First-principles data

According to HSE06, a zirconium substitutional on lanthanum in Au4Ga3La2Zn (C222) (sublattice concentration 1/6) has a D(E) averaged from about 0.4 eV below to about 0.4 eV above E_F of 0.442 states/eV per atom.
At the LDA level, BaBi2O6 (P-31m) (remark: doubtful: it includes the strain energy of another functional's geometry) shows a formation energy per atom of -1.7 eV/atom.
According to N12, the (11-20) surface of YAlCO (R-3m) (6.9 Å film) (remark: doubtful: it includes the strain energy of another functional's geometry) has a specific surface energy of 1.7 J m⁻².
According to BEEF-vdW, the CsInP2Zn (010) surface (C2/m) (8.3 Å thin film) (remark: doubtful: it includes the strain energy of another functional's geometry) has a specific surface energy of 0.4 J m⁻².
According to PBEsol, F6OsZn (P3) has a cell parameter a of 5.171 angstrom, a lattice parameter c of 13.51 angstrom, a ρ_calc of 5.884 g/cc, an average nearest-neighbour interatomic distance of 1.926 angstrom and an avg. distance from Os to its 6 NNs of 1.941 angstrom.
According to WC, CO8Si3 (C2) (remark: doubtful: it includes the strain energy of another functional's geometry) has an alloy formation enthalpy from the P1 parent compounds SiO2 and CO2 of 41.13 meV atom⁻¹.
According to HSE12s, the AgCu4 (101) surface (P4/nmm) (10.7 Å thin film) has a theoretical energy band gap of 0.0 eV.
At the HSE06 level, a neutral Pd-on-Ge antisite in La3PdSn3Ge2 (P31m) (27-atom cell, from the pure elements) (remark: doubtful: it includes the strain energy of another functional's geometry) shows a defect formation energy of -1.0 eV.
According to r²SCAN, the neutral selenium vacancy (3-fold site) in Se3Ti2 (P2_1/m) (30-atom supercell, Se-rich conditions) has a defect formation energy of 3.4 eV.
According to r²SCAN, AuMg4P4Pd9 (Cm) (pair in the far arrangement) has a shortest Au–Au distance of 4.908 angstrom.
According to r2SCAN+SOC, a vanadium substitutional on niobium in MoNb2Ni (P4/mmm) (sublattice concentration 1/16) has a D(E) averaged from about 0.4 eV below to about 0.4 eV above E_F of 0.805 states/eV per atom.
At the r2SCAN+rVV10 level, BiCrS3 (P-1) shows a maximum atom-resolved spin moment of 2.960 μ_B.
According to r²SCAN, the (100) surface of BaAgSn (P4/nmm) (12.2 Å film) has an average nearest-neighbour interatomic distance of 3.008 angstrom, a film thickness (nucleus to nucleus) of 10.04 angstrom and a shortest interatomic distance of 2.740 angstrom.
According to vdW-DF3-opt2, the CuRhTi (110) surface (I4mm) (11.1 Å thin film) has a workfunction of 4.7 eV.
At the PET-OMat-S (machine-learned potential) level, the neutral rhodium vacancy in RhSi2Ti2 (P4/mbm) (relative to the pure elements, supercell of 30 atoms) shows a defect formation energy of 3.4 eV.
According to PBEsol, the neutral oxygen vacancy (site 3 of 4) in Mg3O7Zn4 (Imm2) (relative to the pure elements, supercell of 28 atoms) has a defect formation energy of 4.3 eV.
According to SevenNet-0 (machine-learned potential), a nitrogen substitutional on oxygen (site 1 of 2) in Ba2Ir3O9 (I23) (sublattice concentration 1/18) has a substitution energy of 3.1 eV.
At the HSE06 level, the Mg2PtSn (110) surface (P4/mmm) (6.6 Å thin film) shows a theoretical energy band gap of 0.0 eV.
According to r2SCAN+SOC, the V3W (110) surface (Fm-3m) (4.3 Å thin film) has a workfunction of 4.7 eV.
According to HSE06, the NbRh (010) surface (P2_1/m) (13.6 Å thin film) has a workfunction of 4.5 eV.
According to HSE06, a neutral Ti-on-Zr antisite in Zr2Ti3N5 (Immm) (50-atom cell) has a D(E) averaged from about 0.4 eV below to about 0.4 eV above E_F of 0.344 states/eV per atom.
According to HISS, the Hf4Rh3Ru (100) surface (I4/mmm) (9.0 Å thin film) has a theoretical energy band gap of 0.0 eV.
According to HSE12s, C5Hf6 (R-3m) has a D(E) averaged from about 0.4 eV below to about 0.4 eV above E_F of 0.380 states/eV per atom.
At the rev-vdW-DF2 level, Ge3S2Se6Zr (P1) (remark: doubtful: the cell and its end members may not have kept one structure) shows an alloy formation enthalpy from the P-1 parent compounds Zr2SSe3 and Ge2SSe3 of 48.66 meV atom⁻¹.
At the PBEsol level, the Co3Fe4Ni2Pt (010) surface (Amm2) (5.4 Å thin film) shows a workfunction of 4.8 eV.
According to AM05, CuIr2O6 (P4_2/mnm) has a D(E) averaged from about 0.4 eV below to about 0.4 eV above E_F of 0.675 states/eV per atom.
At the HSE06 level, a neutral N vacancy (site 1 of 2) in Hf3NbMo2N6 (R3) (48-atom cell, from the pure elements) (remark: doubtful: it includes the strain energy of another functional's geometry) shows a defect formation energy of 3.5 eV.
According to TASK, the CaGePdZn2 (100) surface (Imm2) (8.3 Å thin film) (remark: doubtful) has a D(E) averaged from about 0.2 eV below to about 0.2 eV above E_F of 0.311 states/eV per atom.
At the HSE03 level, the O4SeSr (001) surface (I4_1/a) (9.1 Å thin film) shows an electron affinity χ of 2.8 eV.
At the vdW-DF-cx level, BaMoSe3W2 (P2_1/m) (remark: doubtful: it includes the strain energy of another functional's geometry) shows an alloy formation enthalpy from the P63/m parent compounds BaMo3Se3 and BaW3Se3 of -1.270 meV atom⁻¹.
According to LDA, InAlS3 (C2/m) has a formation energy per atom of -0.9 eV/atom.
At the PBEsol level, an iron substitutional on manganese in MnS (I-4m2) (sublattice concentration 1/16) shows a total spin moment m_s of the cell of 1 μ_B and a maximum atom-resolved spin moment of 3.768 μ_B.